Calculated properties

Crystal & Symmetry & System & Functional & Remark & Result \\
\hline
cubic diamond (C) & - & Cu at an interstitial site (Cu$_{i}$), charge state +1, free-carrier scattering neglected, defect concentration 1 × 10²⁰ cm⁻³ & r2SCAN + T-matrix and Boltzmann transport & this method missed its lab check on dopants that give free carriers; may not be converged in the phonon mesh; rough, as a distortion around the defect is nearly unstable & κ$_{lat}$ at 300 K with boundary scattering (L = 20 nm) 54.2 W m-1 K-1; κ$_{lat}$ at 300 K with boundary scattering (L = 100 nm) 122 W m-1 K-1; κ$_{lat}$ at 300 K with boundary scattering (L = 1000 nm) 203 W m-1 K-1 \\
beta-Ga$_2$O$_3$ & C2/m & Ga-site Be (BeGa), tetrahedral Ga position, defect charge -1, defect conc. 1E20/cm³, carrier–phonon scattering omitted, directional avg. & PBEsol (partly with r2SCAN force constants) + T-matrix and Boltzmann transport & the same calculation in r2SCAN missed its lab check on dopants that give free carriers; the defect's scattering is probably a little low; the change in the bonds probably reaches beyond the atoms calculated & lattice thermal conductivity at 300 K with defect scattering from force-constant changes only 15.8 W m-1 K-1 \\
ZnInGaO4 & R3m & As on Ga's site, ordered model, neutral, 1e20 defects/cm³ & PBEsol (partly with r2SCAN force constants) + T-matrix and Boltzmann transport & the same calculation in r2SCAN missed its lab check; the real, disordered material conducts heat much less well & lattice thermal conductivity perpendicular to the c axis at 300 K 18.3 W m-1 K-1; lattice thermal conductivity along the c axis at 300 K 15.2 W m-1 K-1 \\
cubic AlAs & - & As-site O (OAs), off-centre O configuration with q = -1, phonon–electron scattering omitted & PBEsol (partly with r2SCAN force constants) + T-matrix and Boltzmann transport & the same calculation in r2SCAN missed its lab check on dopants that give free carriers; the defect's scattering is probably a little low & lattice contribution to the thermal conductivity at 300 K with 1 × 10¹⁷ defects per cm³ 70.4 W m-1 K-1; lattice thermal conductivity at 300 K for a defect concentration of 1 × 10¹⁸ cm⁻³ 68.7 W m-1 K-1; lattice thermal conductivity at 300 K for a defect concentration of 1 × 10¹⁹ cm⁻³ 56.9 W m-1 K-1; lattice thermal conductivity κ$_L$ (300 K, 1e20 defects/cm³) 27.4 W m-1 K-1; lattice thermal conductivity (LTC) with 1 × 10^21 defects/cm^3 at T = 300 K 9.35 W m-1 K-1 \\
zinc-blende GeSi & - & Si-site B (BSi), ordered cell, defect charge -1, scattering by free carriers not included & PBEsol (partly with r2SCAN force constants) + T-matrix and Boltzmann transport & the same calculation in r2SCAN missed its lab check on dopants that give free carriers; the real, disordered material conducts heat much less well & lattice contribution to the thermal conductivity at 300 K with 1 × 10¹⁷ defects per cm³ 109 W m-1 K-1; lattice thermal conductivity at 300 K for a defect concentration of 1 × 10¹⁸ cm⁻³ 108 W m-1 K-1; lattice thermal conductivity at 300 K for a defect concentration of 1 × 10¹⁹ cm⁻³ 105 W m-1 K-1; lattice thermal conductivity κ$_L$ (300 K, 1e20 defects/cm³) 86.5 W m-1 K-1; lattice thermal conductivity (LTC) with 1 × 10^21 defects/cm^3 at T = 300 K 49.3 W m-1 K-1 \\
wurtzite ZnO & P6$_3$mc & O-site Se (SeO), neutral defects, 1 × 10²⁰ cm⁻³, directionally averaged & r2SCAN + T-matrix and Boltzmann transport & this method missed its lab check & κ$_{lat}$ at 300 K with boundary scattering (L = 20 nm) 9.27 W m-1 K-1; κ$_{lat}$ at 300 K with boundary scattering (L = 100 nm) 16.1 W m-1 K-1; κ$_{lat}$ at 300 K with boundary scattering (L = 1000 nm) 23.7 W m-1 K-1 \\
sapphire (Al$_2$O$_3$) & - & O-site P (PO), 1E20 defects/cm3 of charge +5, P shifted off its lattice site (interstitial-like, adjacent vacancy), no phonon scattering by carriers, direction-averaged & PBEsol (partly with r2SCAN force constants) + T-matrix and Boltzmann transport & the same calculation in r2SCAN missed its lab check on dopants that give free carriers & κ$_L$ (300 K, defect mass perturbation only) 35.5 W m-1 K-1 \\
zinc-blende InP & F-43m & W on In's site, charge +1, 2 unpaired electrons, no free-carrier scattering & r2SCAN + T-matrix and Boltzmann transport & this method missed its lab check on dopants that give free carriers; the defect's scattering is probably a little low; leaves out scattering by the defect's spin or reorientation & lattice contribution to the thermal conductivity at 300 K with 1 × 10¹⁷ defects per cm³ 64.1 W m-1 K-1; lattice thermal conductivity at 300 K for a defect concentration of 1 × 10¹⁸ cm⁻³ 63.4 W m-1 K-1; lattice thermal conductivity at 300 K for a defect concentration of 1 × 10¹⁹ cm⁻³ 57.5 W m-1 K-1; lattice thermal conductivity κ$_L$ (300 K, 1e20 defects/cm³) 35.0 W m-1 K-1; lattice thermal conductivity (LTC) with 1 × 10^21 defects/cm^3 at T = 300 K 14.6 W m-1 K-1 \\